{"compound": "Cd1 Mg3 S8 Zn4", "space_group": "Cm", "method": "hybrid DFT (HSE06)", "calculated widest gap near the Fermi level [eV]": 3.302, "calculated gap between filled and empty levels [eV]": 3.302}
{"compound": "Li2SrSnSe4", "space_group": "I-42m", "system": "Na substituting for Li, 1 in 8", "method": "DFT (PBEsol)", "calculated widest gap near the Fermi level [eV]": 1.594, "calculated gap between filled and empty levels [eV]": 1.594}
{"compound": "K1 Na2 O3 P1 S1", "space_group": "Cm", "system": "neutral antisite Na on the K sublattice, 32-atom supercell", "method": "hybrid DFT (HSE06)", "calculated widest gap near the Fermi level [eV]": 5.163, "calculated gap between filled and empty levels [eV]": 5.163}
{"compound": "I4 In1 K2 Na1", "space_group": "P2/m", "method": "DD-RSH-CAM", "calculated widest gap near the Fermi level [eV]": 4.441, "calculated gap between filled and empty levels [eV]": 4.441}